First-principles data

8H-silicon carbide, boron on the silicon site, 2b site (1/3, 2/3, 0.75); DD-RSH-CAM (remark: further charges may be stable); zero phonon line (electron capture at charge 0): 2.12 eV; relaxation energy (electron capture at charge 0): 1.16 eV; mean phonon energy (electron capture at charge 0): 62 meV; lower bound on the Huang Rhys factor (electron capture at charge 0): 18.6; classical barrier to nonradiative capture (electron capture at charge 0): 0.20 eV; emission peak if radiative (electron capture at charge 0): 0.97 eV
monoclinic Tm<sub>4</sub>O<sub>4</sub>(BO<sub>3</sub>)Cl (P2<sub>1</sub>/c), boron vacancy defect; r²SCAN with HSE06 band edges; zero phonon line (hole capture at charge -2): 3.35 eV; relaxation energy (hole capture at charge -2): 2.61 eV; mean phonon energy (hole capture at charge -2): 14 meV; lower bound on the Huang Rhys factor (hole capture at charge -2): 191.0; classical barrier to nonradiative capture (hole capture at charge -2): 0.05 eV
rhombohedral K<sub>3</sub>Ag<sub>3</sub>As<sub>2</sub> (potassium silver arsenide) (R-3m), interstitial hydrogen atom; r²SCAN+rVV10 with HSE06 band edges; zero phonon line (hole capture at charge -1): 1.07 eV; relaxation energy (hole capture at charge -1): 0.16 eV; emission peak if radiative (hole capture at charge -1): 0.91 eV; emission width at 300 K (hole capture at charge -1): 0.21 eV
orthorhombic Rb<sub>2</sub>Pt<sub>3</sub>S<sub>4</sub> (rubidium platinum sulfide) (Fmmm), chromium on the platinum site, crystallographic site 8e, x/a = 0.25, y/b = 0.25, z/c = 0; r²SCAN+rVV10 with HSE06 band edges (remark: further charges may be stable); zero phonon line (electron capture at charge +1): 1.91 eV; relaxation energy (electron capture at charge +1): 0.29 eV; mean phonon energy (electron capture at charge +1): 13 meV; lower bound on the Huang Rhys factor (electron capture at charge +1): 23.0; classical barrier to nonradiative capture (electron capture at charge +1): 2.22 eV; emission peak if radiative (electron capture at charge +1): 1.61 eV